Calculated properties

According to r²SCAN + a Boltzmann size-effect model, Ga2LiPt [#225] ((001) surface orientation, in-plane transport direction orthogonal to [110], no grain boundaries, purely diffuse surface scattering) (remark: not checked against measurements; its bulk resistivity comes from a calculation that missed its lab check) has a thin-film resistivity at 295 K (5 nm thick) of 21.7 μΩ cm, a thin-film resistivity at 295 K (10 nm thick) of 16.4 μΩ cm and a thin-film resistivity at 295 K (20 nm thick) of 13.4 μΩ cm.

At the r²SCAN + a Boltzmann size-effect model level, L10 GaTi [#123] ((111) surface orientation, in-plane transport direction orthogonal to [1-10], no grain boundaries, purely diffuse surface scattering) (remark: not checked against measurements; its bulk resistivity comes from a calculation that missed its lab check) shows a thin-film resistivity at 295 K (5 nm thick) of 36.6 μΩ cm, a thin-film resistivity at 295 K (10 nm thick) of 29.4 μΩ cm and a thin-film resistivity at 295 K (20 nm thick) of 25.6 μΩ cm.

At the r²SCAN + a Boltzmann size-effect model level, full-Heusler Ga2IrLi ((001) single crystal, transport along [110], fully diffuse surface scattering (p = 0)) (remark: not checked against measurements; its bulk resistivity comes from a calculation that missed its lab check) shows a thin-film resistivity at 295 K (5 nm thick) of 27.0 μΩ cm, a thin-film resistivity at 295 K (10 nm thick) of 22.2 μΩ cm and a thin-film resistivity at 295 K (20 nm thick) of 19.7 μΩ cm.

According to r²SCAN + a Boltzmann size-effect model, Al3Pt2 [#164] ((10-10) surface orientation, in-plane transport direction orthogonal to [-12-10], no grain boundaries, purely diffuse surface scattering) (remark: not checked against measurements; its bulk resistivity comes from a calculation that missed its lab check) has a thin-film resistivity at 295 K (5 nm thick) of 30.7 μΩ cm, a thin-film resistivity at 295 K (10 nm thick) of 21.3 μΩ cm and a thin-film resistivity at 295 K (20 nm thick) of 15.8 μΩ cm.

According to r²SCAN + a Boltzmann size-effect model, Ge2Ni2Y [#139] ((001) surface orientation, in-plane transport direction orthogonal to [100], no grain boundaries, purely diffuse surface scattering) (remark: not checked against measurements; its bulk resistivity comes from a calculation that missed its lab check) has a thin-film resistivity at 295 K (5 nm thick) of 43.5 μΩ cm, a thin-film resistivity at 295 K (10 nm thick) of 36.8 μΩ cm and a thin-film resistivity at 295 K (20 nm thick) of 32.9 μΩ cm.

At the r²SCAN + a Boltzmann size-effect model level, orthorhombic NiSi [#62] ((011) surface orientation, in-plane transport direction orthogonal to [100], no grain boundaries, purely diffuse surface scattering) (remark: not checked against measurements; its bulk resistivity comes from a calculation that missed its lab check) shows a thin-film resistivity at 295 K (5 nm thick) of 26.0 μΩ cm, a thin-film resistivity at 295 K (10 nm thick) of 18.0 μΩ cm and a thin-film resistivity at 295 K (20 nm thick) of 13.6 μΩ cm.

According to RPBE + a Boltzmann size-effect model, Ir2Si2Y [#139] (no grain boundaries, completely diffuse surface scattering, orientation average) (remark: not checked against measurements; its bulk resistivity comes from a calculation that missed its lab check) has a thin-film resistivity at 295 K (5 nm thick) of 41.4 μΩ cm, a thin-film resistivity at 295 K (10 nm thick) of 32.0 μΩ cm, a thin-film resistivity at 295 K (20 nm thick) of 27.0 μΩ cm and a thin-film resistivity at 295 K (50 nm thick) of 24.0 μΩ cm.

According to RPBE + a Boltzmann size-effect model, CrB-type AlHf (no grain boundaries, completely diffuse surface scattering, orientation average) (remark: not checked against measurements; its bulk resistivity comes from a calculation that missed its lab check) has a thin-film resistivity at 295 K (5 nm thick) of 53.9 μΩ cm, a thin-film resistivity at 295 K (10 nm thick) of 44.9 μΩ cm, a thin-film resistivity at 295 K (20 nm thick) of 40.4 μΩ cm and a thin-film resistivity at 295 K (50 nm thick) of 37.9 μΩ cm.